Formula  Space group  Theory  Result
Sr5AgO6  C2/m  DFT (r2SCAN)  gap slope with pressure -5.2 meV/GPa; theoretical gap slope with log volume 0.46 eV; theoretical least direct gap slope with log volume 0.44 eV; log moment slope with log volume 0.25; hydrostatic bulk modulus 89.0 GPa
Ba2Se3  I41md  r2SCAN+rVV10  gap slope with pressure -38.4 meV/GPa; theoretical gap slope with log volume 1.32 eV; theoretical least direct gap slope with log volume 1.33 eV; hydrostatic bulk modulus 34.5 GPa
C6H8AgIN2  P-1  r2SCAN+rVV10  gap slope with pressure -51.8 meV/GPa; theoretical gap slope with log volume 0.62 eV; theoretical least direct gap slope with log volume 0.43 eV; hydrostatic bulk modulus 12.0 GPa
scandium oxysulfide  P63/mmc  DFT (r2SCAN)  gap slope with pressure 15.4 meV/GPa; theoretical gap slope with log volume -2.32 eV; theoretical least direct gap slope with log volume -1.82 eV; hydrostatic bulk modulus 151 GPa
SrBiO(BO3)  P21/c  DFT (r2SCAN)  gap slope with pressure 38.3 meV/GPa; theoretical gap slope with log volume -3.24 eV; theoretical least direct gap slope with log volume -3.14 eV; hydrostatic bulk modulus 84.6 GPa
CdS2O3·2H2O  P21/c  r2SCAN+rVV10  gap slope with pressure 108 meV/GPa; theoretical gap slope with log volume -3.62 eV; theoretical least direct gap slope with log volume -3.36 eV; hydrostatic bulk modulus 33.6 GPa
NaZnZr2F11  C2/m  DFT (r2SCAN)  gap slope with pressure -20.6 meV/GPa; theoretical gap slope with log volume 1.56 eV; theoretical least direct gap slope with log volume 1.66 eV; hydrostatic bulk modulus 75.8 GPa
CaCr(CO3)2  P-1  r2SCAN+U  gap slope with pressure -72.4 meV/GPa; theoretical gap slope with log volume 5.49 eV; theoretical least direct gap slope with log volume 5.85 eV; log moment slope with log volume 0.13; hydrostatic bulk modulus 75.8 GPa
Sr2ZnCoO2Se2  P3m1  DFT (r2SCAN)  gap slope with pressure -21.0 meV/GPa; theoretical gap slope with log volume 1.31 eV; theoretical least direct gap slope with log volume 1.31 eV; log moment slope with log volume 0.17; hydrostatic bulk modulus 62.4 GPa
Sr2Fe2OS2F2  I4/mmm  DFT (r2SCAN)  gap slope with pressure -5.7 meV/GPa; theoretical gap slope with log volume 0.44 eV; theoretical least direct gap slope with log volume 0.44 eV; log moment slope with log volume 0.11; hydrostatic bulk modulus 76.1 GPa
Ba2Ti13O22 (barium titanium oxide)  P21  r2SCAN+U  gap slope with pressure -18.2 meV/GPa; theoretical gap slope with log volume 2.80 eV; theoretical least direct gap slope with log volume 3.33 eV; log moment slope with log volume 1.04; hydrostatic bulk modulus 154 GPa
BaGaF5 (barium gallium fluoride)  P212121  DFT (r2SCAN)  gap slope with pressure 70.3 meV/GPa; theoretical gap slope with log volume -3.06 eV; theoretical least direct gap slope with log volume -3.12 eV; hydrostatic bulk modulus 43.6 GPa